DFT results

| formula | case | functional | remark | isotropic hyperfine constant a(²⁹Si) [MHz] | b(²⁹Si) (A∥ = a + 2b) [MHz] |
|---|---|---|---|---|---|
| 4H-carborundum | pair made of vanadium substituting for Si and F at an interstitial site, 4H polytype, charge -1, spin 1/2, on the hexagonal site of Si, about Cs symmetry, nucleus: Si with 4 C at 1.85 to 1.90 Å, 3.1 Å from the atom with the most spin, mean of 2 alike | HSE06 hybrid DFT | a mean over unlike nuclei or directions; the isotropic part lacks core polarization | -24.6 | -1.59 |
| elemental silicon-I | In-Se pair (In$_\text{Si}$–Se$_\text{Si}$), charge 0, spin 1/2, about C3v symmetry, nucleus: Si with 4 Si at 2.35 to 2.36 Å, 5.82 Å from the atom with the most spin, mean of 3 alike | r2SCAN on HSE06 geometries | probably depends on the cell's size; the isotropic part lacks core polarization | -16.7 | -0.31 |